Computed values

* Zr9Mo4Fe in P63/mmc: DFT (r2SCAN) formation energy from the elements -0.04 eV per atom
* Ag2BaO4Sr in I4/mmm: DFT (r2SCAN) formation energy from the elements -1.62 eV per atom
* MnMoO8Pa2 in I-4m2: r²SCAN+U formation energy from the elements -3.13 eV per atom
* F14HfK4Sb2 in P-1: DFT (r2SCAN) formation energy from the elements -3.16 eV per atom
* BiC2FrO6 in C2/c: DFT (r2SCAN) formation energy from the elements -1.57 eV per atom
* FeLi2O6Os in R3: r²SCAN+U formation energy from the elements -1.65 eV per atom
* C7H3Br2NO5 in P2_1/c: r²SCAN+rVV10 formation energy from the elements -0.33 eV per atom
* Ge3Y3Zn in C2/m: DFT (r2SCAN) formation energy from the elements -0.84 eV per atom
* MnTa4W in P4/mmm: DFT (r2SCAN) formation energy from the elements -0.06 eV per atom
* LiCrP2Se6 in C2: r²SCAN+rVV10 formation energy from the elements -0.57 eV per atom
* CaGe2Rh in Cmcm: DFT (r2SCAN) formation energy from the elements -0.69 eV per atom
* CuRhTi4 in Cmmm: DFT (r2SCAN) formation energy from the elements -0.38 eV per atom
* BaCu4Se3 in Cmcm: DFT (r2SCAN) formation energy from the elements -0.71 eV per atom
* C4H26B14N4O26 in P-1: r²SCAN+rVV10 formation energy from the elements -1.55 eV per atom
* Cu4O(PO4)2 in P-1: r²SCAN+U formation energy from the elements -1.64 eV per atom
* Cl6CsCuTl in C2: r²SCAN+U+rVV10 formation energy from the elements -1.14 eV per atom
* PrTbNBr3 in C2/m: r²SCAN+rVV10 formation energy from the elements -2.11 eV per atom
* Ti3Y in P6_3/mmc: DFT (r2SCAN) formation energy from the elements 0.20 eV per atom
* Hf4AuC2As in P-6m2: DFT (r2SCAN) formation energy from the elements -0.94 eV per atom
* Au2Ge4La3Zn2 in Immm: DFT (r2SCAN) formation energy from the elements -0.79 eV per atom
* CsHfNiS3 in Cmcm: DFT (r2SCAN) formation energy from the elements -1.44 eV per atom
* sodium tetrahydroxyborate in P2_12_12_1: DFT (r2SCAN) formation energy from the elements -1.62 eV per atom; vs measured: NaB(OH)4 (P-1): formation enthalpy -378 kcal/mol, or -1.64 eV/atom (298 K)
* Cu3O12Ru4 in Im-3: DFT (r2SCAN) formation energy from the elements -1.02 eV per atom
* Ni7Ti6Zn16 in Fm-3m: DFT (r2SCAN) formation energy from the elements -0.24 eV per atom